DFT results

Within r2SCAN+rVV10, the band of the O-H stretch of hydrogen-bonded OH bonded to Hf and Si (one mode per cell) at the reacting site after the step O-H* + HfCl4 → O-HfCl3* + HCl on low-cristobalite SiO2(101) (single-silanol coverage: 4.9 nm⁻²) (A_cell = 1.6 nm²) (remark: not checked against measurements; the product may have lower forms) is found to have an integrated IR absorption intensity per cell, polarised along the surface normal of 0.1 km/mol. Within HSE06 (relaxed in HSE06), V_OH defect (one H inside an O vacancy) in a-In-Ga-Zn-O with In:Ga:Zn = 1:1:2 (avg. over sites) (remark: a learned potential made the glass; not checked against measurements; leaves out levels buried in the valence band, so may be too shallow; some of its traps are shallow in r2SCAN, and may ionise in a larger cell) is found to have an occupied defect-state KS energy minus CBM energy, charge -1 of -0.98 eV. A substitutional Y impurity at the Si site in β-Si3N4 (charge 0, spin 1/2, about Cs symmetry, nucleus: N with 2 Si at 1.73 Å and 1 Y at 2.17 Å, with the most spin) was studied in PBEsol on HSE06 geometries, where its ¹⁴N isotropic hyperfine coupling constant equals 11.1 MHz, its nitrogen-14 anisotropic hyperfine parameter (A∥ − a)/2 equals 22.2 MHz, its C_Q(¹⁴N) equals 2.94 MHz and its local spin population from Voronoi analysis equals 0.459 electrons. Within rev-vdW-DF2, the decomposition of adsorbed Rh(cyclo[CCHCHCHCH])(CO)2 to adsorbed Rh(CO)2 and adsorbed cyclo[CCHCHCHCH] on the Al/Rh termination of RhAl(110) (remark: the barrier may be too low, as DFT didn't follow the whole path) is found to have a d(Rh–C) at the transition state for the bond being cleaved of 3.01 Å, a ν_imag of the transition state (magnitude, slab frozen) of 97 cm⁻¹, a q_Bader(ads) at the TS of -1.74 e and a ZPE correction to the forward barrier of -0.02 eV. Within HSE06 on r2SCAN+rVV10 geometries, a polar o-phase (Pca21) HfO2 (101) film with 8 layers of metal ions and vacuum on both sides (polar axis c, with 1 × (O²⁻ added on the positive face and O²⁻ taken off on the negative face) per 36 Å² cell) (remark: this method missed its lab check; the k-mesh can miss a band edge) is found to have a depth of the bulk valence band maximum below the vacuum level of the positive polar face of 7.47 eV and an ionisation energy from the bulk band edge (polarisation's negative face) of 6.05 eV. The reaction F(g) → F(surface) on initially clean Cu(110) after adsorption of 22.3 F atoms per nm² (A = 0.72 nm² per surface cell) was studied in r2SCAN+rVV10 (remark: this method missed its lab check; a rebuilt layer, which a real surface needn't reach), where its avg. reaction energy, zero to current coverage equals -3.83 eV. polar orthorhombic HfO2 (space group 29) with cation-site Ca at 3.12% and compensating O vacancies on 1.56% of the O sublattice ((001) layer strained biaxially by 0%, random alloy modelled by a single Hf31CaO63 SQS, no domain walls, long axis as 1 and polarization direction as 3, fluorite taken as the nonpolar reference) was studied in r2SCAN+rVV10 (remark: not checked against measurements), where its piezoelectric stress constant e33 equals -1.30 C/m², its piezoelectric stress constant e31 equals -1.35 C/m², its piezoelectric stress constant e32 equals -1.43 C/m², its piezoelectric stress constant e15 equals -0.20 C/m² and its piezoelectric stress constant e24 equals 0.58 C/m². Within r²SCAN, an O atom (bonded to 2 In and 1 Ga; 3.35 Å from the defect) at interstitial H (charge +1; as a hydroxyl; nearest metals In at 2.7 Å, In at 2.8 Å, Zn at 2.9 Å, In at 3.2 Å and In at 3.6 Å) in low-density amorphous structure of InGaZnO4 at 4.75 grams per cubic centimetre (remark: such values missed their lab check; a learned potential made the glass; includes a lasting rearrangement of the glass; the sign means little, as η is near 1) is found to have a ¹⁷O QCC (C_Q) of 3.76 MHz and an EFG asymmetry parameter η of 0.97. Within harmonic transition-state theory on r2SCAN+rVV10//rev-vdW-DF2, Me-amd* + N2H4* → HMe-amd* + NH2NH* on the Ru(10-15) surface (HMe-amd: N,N'-dimethylacetamidine, Me-amd: N,N'-dimethylacetamidinate) (remark: the same calculation in rev-vdW-DF2 missed its lab check on barriers) is found to have a log10 of the forward rate coefficient in s⁻¹ per surface site at 200 °C, for unit coverages of the reactants of 1.9, a log10 of the forward rate coefficient in s⁻¹ per surface site at 300 °C, for unit coverages of the reactants of 3.6, a log10 of the forward rate coefficient in s⁻¹ per surface site at 400 °C, for unit coverages of the reactants of 4.7 and a lg(k_rev/s⁻¹) at 300 °C, site-normalised, unit coverages of 4.5. Si on the Mo site in Mo5Si3 in I4/mcm (the 16k Mo site) was studied in r2SCAN + defect scattering theory (remark: not checked against measurements), where its orientationally averaged specific residual resistivity (dilute limit) equals 40.4 μΩ cm per at.%, its a-axis residual resistivity per atomic percent in the dilute limit equals 39.8 μΩ cm per at.% and its residual resistivity increase per at.% of defects along [001], dilute limit equals 41.8 μΩ cm per at.%. An interstitial Sc atom in Si (charge +1, spin 1, about C3v symmetry, nucleus: Si with 4 Si at 2.34 to 2.45 Å and 1 Sc at 2.82 Å, 2.82 Å from the atom with the most spin, mean of 3 alike) was studied in HSE06 (remark: the ground state is unsure; the isotropic part lacks core polarization), where its Si-29 contact hyperfine constant equals -2.24 MHz and its axial component b of the ²⁹Si hyperfine tensor (A∥ = a + 2b) equals -4.72 MHz. an interface-adjacent O vacancy for o-Hf0.5Zr0.5O2(100) on a-SiO2 (depth 4.5 Å into o-Hf0.5Zr0.5O2 measured from interface 1, 2 Hf + 1 Zr coordination) was studied in HISS (remark: one site in one model; shallow levels aren't counted), where its lowest-formation-energy charge state at the VBM of orthorhombic Hf0.5Zr0.5O2 equals 2 e and its q_stable at E_F = E_CBM of orthorhombic Hf0.5Zr0.5O2 equals 0.00 e. the gas-phase oxidative addition Co(CO)3 + H2O → CoH(OH)(CO)3 was studied in transition-state theory with Eckart tunneling on CCSD(T)//ωB97X-D3(BJ) (remark: the same calculation in ωB97M-V missed its lab check on rates; a large T1 diagnostic; may be far slower at low pressure; its basis overbinds saddles with such heavy atoms, so the barrier is probably too low), where its log₁₀[k_∞(100 °C)/(cm³ molec⁻¹ s⁻¹)] equals -22.2, its log₁₀[k_∞(200 °C)/(cm³ molec⁻¹ s⁻¹)] equals -20.1, its log₁₀[k_∞(300 °C)/(cm³ molec⁻¹ s⁻¹)] equals -18.7 and its log₁₀[k_∞(400 °C)/(cm³ molec⁻¹ s⁻¹)] equals -17.7. The reaction [C6H5N]H* + Hf(NMe2)4 → [C6H5N]Hf(NMe2)3* + HNMe2 (Hf(NMe2)4 = tetrakis(dimethylamido)hafnium) at a full inhibitor layer of aniline (bound by aniline → C6H6N* + ½ H2; 2.6 per nm²) on bare Mo(110) (1.54 nm² cell, gas at 10 Pa) was studied in transition-state theory on optB88-vdW//r2SCAN+rVV10 (remark: not checked against measurements; with estimated vibrations), where its Arrhenius E_a of the reaction from the adsorbed state at 250 °C equals 1.36 eV, its log10[k(250 °C)/s⁻¹] for the adsorbed precursor state reacting equals -4.0, its log10 k_r (reverse reaction, k_r in s⁻¹) at 250 °C equals 1.5 and its log10 of the reaction probability per surface collision at 250 °C equals -14.2. thermal ALD of RuSi on Ru/Si-terminated CsCl-type RuSi(110) from RuCp2, then SiH2Cl2 (doses: 10 Pa for 2 s then 100 Pa for 10 s, with 5 s purges) was studied in a mean-field microkinetic model on optB88-vdW//rev-vdW-DF2 (worse than guessing on published processes) (remark: this model missed its lab check; growth from the precursor alone may be false; the model has no sink for the precursor's carbon, so any that stays limits growth; some by-products' volatility is assumed; self-limited growth, off the film's composition, with solid SiC favoured), where its net growth per cycle (GPC) of Ru at 300 °C equals 0.64 atoms/nm² and its net growth per cycle (GPC) of Si at 300 °C equals 0.96 atoms/nm². Within optB86b-vdW on r2SCAN geometries, Mn diffusing by the vacancy mechanism in Mo2N in I4_1/amd (substitutional on the Mo site, paired with V_Mo) is found to have a Mn magnetic moment at the saddle point of 2.11 Bohr magnetons.